SrCaFeSnO6 (F-43m) was studied in DFT-r2SCAN, where its mean spins with what they induce (Fe) equals 3.98 μB.
NdTiO3 (Pnma) was studied in r2SCAN+U, where its mean spins with what they induce (Ti) equals 1 μB.
Within DFT-r2SCAN, RbAg2IrCl8 (P-1) is found to have a mean spins with what they induce (Ir) of 1.92 μB.
Sr3Mn2Cu2Sb4 (P-3m1) was studied in DFT-r2SCAN, where its mean spins with what they induce (Mn) equals 4.73 μB.
Ba2FeSe3 (Pnma) was studied in DFT-r2SCAN, where its mean spins with what they induce (Fe) equals 3.93 μB.
Within r2SCAN+U, Cs2WF6 (P-3m1) is found to have a mean spins with what they induce (W) of 2 μB.
Within r2SCAN+U, NiPtF6 (R-3) is found to have a mean spins with what they induce (Ni) of 2 μB.
Within DFT-r2SCAN, tetragonal spinel CoMn2O4 is found to have a mean spins with what they induce (Co) of 2.91 μB and a mean spins with what they induce (Mn) of 3.9 μB.
Within r2SCAN+U, Ag2FeScO4 (P-3m1) is found to have a mean spins with what they induce (Fe) of 5 μB.
Cs3LiHg2F9 (P-3m1) was studied in DFT-r2SCAN, where its mean spins with what they induce (Hg) equals 0.33 μB.
Within DFT-r2SCAN, Mn2CrGe (Fm-3m) is found to have a mean spins with what they induce (Mn) of 3.78 μB and a mean spins with what they induce (Cr) of 3.59 μB.
Ti4TaCo (Cmmm) was studied in DFT-r2SCAN, where its mean spins with what they induce (Co) equals 1.25 μB.
Within DFT-r2SCAN, RbLiHgF6 (P312) is found to have a mean spins with what they induce (Hg) of 2 μB.
Within DFT-r2SCAN, Ti6SnSb (Pm-3) is found to have a mean spins with what they induce (Ti) of 1.04 μB.
Within DFT-r2SCAN, V12MnAl3 (Pmmm) is found to have a mean spins with what they induce (Mn) of 1.96 μB.
Na3LiZnRuO6 (C2) was studied in DFT-r2SCAN, where its mean spins with what they induce (Ru) equals 2 μB.
Within DFT-r2SCAN, AgFeOSe (P4/nmm) is found to have a mean spins with what they induce (Fe) of 4.7 μB.
Within r2SCAN+rVV10, Tl2ReCl2F4 (C2/m) is found to have a mean spins with what they induce (Re) of 3 μB.
Within DFT-r2SCAN, NiCr2Se4 (C2/m) is found to have a mean spins with what they induce (Ni) of 1.62 μB and a mean spins with what they induce (Cr) of 2.86 μB.
Within DFT-r2SCAN, V6NiAu (Pm-3) (remark: With all its spins parallel, the crystal lies 15 meV per spin above this order in r2SCAN, which is far less than in the model. So its spins don't follow the model, and none of these values can be relied on) is found to have a mean spins with what they induce (V) of 1.09 μB.
V3Zn3Al (P63/m) was studied in DFT-r2SCAN (remark: With all its spins parallel, the crystal lies 35 meV per spin above this order in r2SCAN, which is far less than in the model. So its spins don't follow the model, and none of these values can be relied on), where its mean spins with what they induce (V) equals 1.45 μB.
CuAuO2 (P6_3/mmc) was studied in DFT-r2SCAN, where its mean spins with what they induce (Cu) equals 1.67 μB.
Sr2Cu(PO4)2 (C2/m) was studied in r2SCAN+U, where its mean spins with what they induce (Cu) equals 1 μB.
Within DFT-r2SCAN, Sr2CaRhO6 (Fm-3m) is found to have a mean spins with what they induce (Rh) of 2.82 μB.
ZnPtIrO6 (P-31c) was studied in DFT-r2SCAN, where its mean spins with what they induce (Ir) equals 2.79 μB.
La2Mg4FePt (Amm2) was studied in DFT-r2SCAN, where its mean spins with what they induce (Fe) equals 2.12 μB.
CsKMoBr6 (P312) was studied in r2SCAN+U+rVV10, where its mean spins with what they induce (Mo) equals 2 μB.
Within r2SCAN+U, Pb3Mn3(TeO6)(PO4)2 (P321) is found to have a mean spins with what they induce (Mn) of 5 μB.
Cu2FeZr3S8 (R-3m) was studied in DFT-r2SCAN, where its mean spins with what they induce (Fe) equals 4 μB.
Within r2SCAN+rVV10, MnIn2Se3S (P1) is found to have a mean spins with what they induce (Mn) of 5 μB.
TlReCl6 (R-3) was studied in DFT-r2SCAN, where its mean spins with what they induce (Re) equals 1.98 μB.
Within r2SCAN+rVV10, PbTcCl6 (C2/m) is found to have a mean spins with what they induce (Tc) of 3 μB.